Calculated properties

Task: estimate the r2SCAN result for Heusler VNi₂Sn [Fm-3m].
Answer: density of states within about 0.2 eV of the Fermi level 1.038 states/eV per atom, mean Fermi velocity 2.287 10⁵ m/s, spin polarisation near the Fermi level 39.18 % and largest spin moment on one atom 1.815 μB